Simulation summary

SCAN run on Ge₅Si in P6̄2m, (101̄0) face, 11.9 Å film, hydrogen-capped finished: electron affinity (EA) = 3.50 eV
optB88-vdW run on barium chromate in Cmcm, (001) face, 15.9 Å film finished: electron affinity (EA) = 4.24 eV
r²SCAN run on barium magnesium arsenide Ba₃Mg₂As₄ in C2/m, (010) face, 6.8 Å film finished: electron affinity (EA) = 2.89 eV
LDA run on Cs₃BP₂ in C2/c, (110) face, 19.8 Å film finished: electron affinity (EA) = 0.84 eV
HSE run on ordered In₀.₅GaAl₀.₅O₃ in C2/c, (001) face, 10.4 Å film finished: electron affinity (EA) = 4.46 eV
HSE run on manganese silver aluminum sulfide Mn₂Ag₂AlS₆, (010) slab, about 10 Å thick (on the ordered crystal's own axes) (remark: doubtful: the cells may be in different spin or electronic states, so their differences needn't come from the stated change) finished: electron affinity (EA) = 5.28 eV
GGA-PBEsol run on InGeI₃ in Cmcm, (110) face, 12.4 Å film finished: electron affinity (EA) = 3.85 eV
HSE run on europium tin fluoride EuSnF₇ in P2₁, (001) face, 8.1 Å film finished: electron affinity (EA) = 7.13 eV
GGA-PBEsol run on ordered Mg₀.₄Zn₀.₆S₀.₈Te₀.₂ in R3m, (112̄0) face, 3.9 Å film finished: electron affinity (EA) = 3.41 eV
HSEsol run on monoclinic indium tantalate, (001) face, 10.3 Å film finished: electron affinity (EA) = 3.63 eV
GGA-PBEsol run on Pb₃SSe₂ in P3̄m1, (112̄0) face, 8.5 Å film finished: electron affinity (EA) = 3.59 eV
HSE06@PBE run on antifluorite lithium sulfide, (110) face, 16.0 Å film finished: electron affinity (EA) = 1.66 eV
WC run on calcium bismuth fluoride CaBi₂F₈ in I4/mmm, (100) face, 8.4 Å film finished: electron affinity (EA) = 3.74 eV
GGA-PBEsol run on tetragonal zircon bismuth vanadate, (100) face, 7.3 Å film finished: electron affinity (EA) = 4.40 eV
GGA-PBEsol run on Cu₂ZnSiSSe₃ in Cm, (010) face, 7.7 Å film finished: electron affinity (EA) = 4.09 eV
GGA-PBEsol run on Pb2O3 in Pnma, (001) surface, 5.9 Å film finished: electron affinity (EA) = 4.03 eV
HSE06+D3(BJ) run on titanium molybdenum sulfide TiMoS₄ in Cm, 2D form, 1 layer (remark: doubtful: this k-mesh is coarse for a metal) finished: electron affinity (EA) = 6.06 eV
MS0 run on barium tin sulfide BaSnS₃ in Pnma, (001) face, 14.5 Å film finished: electron affinity (EA) = 3.47 eV
GGA-PBEsol run on BeHgS2 in Pna21, (100) surface, 6.4 Å film finished: electron affinity (EA) = 4.17 eV
HSEsol run on LiSbS in P21/m, (100) surface, 8.8 Å film finished: electron affinity (EA) = 3.92 eV
r²SCAN run on KCoCl3, (10-10) film, about 12 Å thick (on the ordered crystal's own axes), with Na for the outermost K (remark: doubtful: the run may have ended in a false, metastable or unconverged electronic or spin state) finished: electron affinity (EA) = 5.38 eV
GGA-PBEsol run on YSiTe3, neutral Si-on-Te antisite in a sheet, 40-atom cell finished: electron affinity (EA) = 4.98 eV
r²SCAN+rVV10 run on tantalum ruthenium oxide TaRuO₄ in I4₁md, (110) face, 9.6 Å film finished: electron affinity (EA) = 6.25 eV
HISS run on CaMgP₂Se₆, neutral magnesium antisite on the phosphorus site (Mg_{P}) in a sheet, 30-atom cell (remark: doubtful) finished: electron affinity (EA) = 5.94 eV
r²SCAN run on K3InBr4 in I4/mmm, (100) surface, 9.8 Å film finished: electron affinity (EA) = 1.80 eV
r²SCAN run on Sc2BiSbTe6, P substituting for Te (site 1 of 6) in a sheet, 1 in 12 (remark: doubtful) finished: electron affinity (EA) = 5.76 eV
TASK run on Rb₂TeO₂F₄, (110) slab, about 10 Å thick ({10-10} on the underlying hexagonal axes), with Tl for the outermost Rb finished: electron affinity (EA) = 2.48 eV
GGA-PBEsol run on barium yttrium nickel oxide BaY₂NiO₅ in Immm, (100) face, 5.6 Å film (remark: not the ground state) finished: electron affinity (EA) = 2.89 eV
LDA run on cadmium tin selenide CdSn₄Se₅ in I4/m, (110) face, 13.2 Å film finished: electron affinity (EA) = 4.11 eV
r²SCAN+D3(BJ) run on Sn3Ge2S5Se5 in Cm, sheet, 1 layer (remark: doubtful) finished: electron affinity (EA) = 5.43 eV
HISS run on germanium dioxide, (001) slab, about 10 Å thick, with S for the outermost O finished: electron affinity (EA) = 4.58 eV
r²SCAN+D4 run on Li2Ba2SbBi in P-6m2, (11-20) surface, 12.3 Å film finished: electron affinity (EA) = 2.56 eV